DFT results

compound  case  method  remark  Ta 4f7/2 core-level binding energy (CLBE, Fermi-level reference, aligned to one measured peak) [eV]
bare cubic TaN(100), distorted  surface Ta atom (bonded to 5 N, and to N of the adsorbate; 0.7 Å below the adsorbate-free surface's top heavy atom) beside intact adsorbed trisilylamine, coverage 0.65 per nm²  r²SCAN ΔSCF on r²SCAN+rVV10 geometries  its lab check passed, but had no case like this; the thin slab distorts; the surface is metastable, as it has a lower form; the slab is probably too thin, so it may be 0.4 eV off; its calibration, in a metal, may not carry over; at best metastable, as a reacted form is lower; a bond of the surface opens  23.77